First-principles data

Crystal	System	Method	Remark	Result
heavily S-doped GaN (P6₃mc) at a doping level of 6.1×10²⁰ cm⁻³ (1.39% of N replaced)	regularly spaced neutral dopants, constrained to the pristine r2SCAN cell, no SO coupling	r²SCAN	not checked against measurements	impurity scattering potential for electrons (rms matrix element times cell volume) at q = 0.40 Å⁻¹ and 0.65 eV from the conduction band edge 63 eV Å³
InAs (F-43m) with Te on 3.7% of the As sites (6.6×10²⁰ cm⁻³)	periodic array of neutral dopants, at the undoped r2SCAN+rVV10 lattice, no spin-orbit coupling	r²SCAN	not checked against measurements	impurity scattering potential for electrons (rms matrix element times cell volume) at q = 0.60 Å⁻¹ and 1.21 eV from the conduction band edge 23 eV Å³